First-principles data

Within hybrid DFT (HSE06), Co6MnMo (space group P-6m2) (remark: doubtful) is found to have a volume of 13.1 Å^3/atom.

Within DFT (PBEsol), MgGaInO4 (space group R3m) (-1.6% biaxial strain in the (0001) plane) (remark: doubtful) is found to have a direction-averaged hole mass mh (harmonic mean) of 2.660 m_0.

Within DFT (r2SCAN), ordered In0.25Al0.75As0.25P0.25Sb0.5 (space group I2_12_12_1) is found to have a ρ_calc of 4.229 g/cc, a mean distance to the closest neighbouring atom of 2.538 Å, a length of lattice vector a of 5.981 Å, a cell length b of 5.981 Å, a c-axis lattice parameter of 23.93 Å and a mean bond length between the Al site and its 4 nearest neighbours of 2.587 Å.

Within TPSS, Nb2BaAg2O7 (space group I4/mmm) (remark: doubtful: it includes the strain energy of another functional's geometry) is found to have a formation energy per atom of -2.00 eV per atom.

rock salt MgSe (at 2 GPa) was studied in DFT (r2SCAN), where its volume equals 19.8 Å^3/atom.

BS (space group P6_3mc) was studied in BEEF-vdW, where its DOS within ~0.2 eV of EF equals 0.337 states/eV per atom and its ΔE relative to R-3m equals 955.6 meV per atom.

In4SrGe3 (space group P4/mmm) was studied in SevenNet-0 (machine-learned potential), where its c44 equals 1.12 GPa and its Poisson's ratio (Hill) equals 0.456.

Within PET-OMat-S (machine-learned potential), CdSrBa2Te4 (space group Cmmm) is found to have a ΔE vs. P2/m order of 39.01 meV per atom.

Al2Hf6O (space group P-3m1) was studied in hybrid DFT (HSE06), where its computed Eg equals 0.00 eV.

Within PET-MAD-S 1.6 (machine-learned potential), ZrV4C4 (space group I4/m) is found to have a c44 of 94.58 GPa, a Poisson's ratio (Hill) of 0.256, a polycrystalline longitudinal elastic wave velocity vl of 7.803 km/s, a transverse wave speed cT in a polycrystalline solid of 4.467 km/s and a Debye characteristic temperature from elastic data of 670.9 K.

OsRbOBr4 (space group C2/m) (on the lattice of KOsOBr4) was studied in TASK (remark: doubtful: the average over energy may be far from the value at the Fermi level itself, and can even change the other way), where its DOS within ~0.2 eV of EF equals 0.828 states/eV per atom.

Within PET-OMat-S (machine-learned potential), MoRuSi (space group Pnma) is found to have a softest optical mode frequency at q = 0 (negative if unstable) of 114.3 cm-1.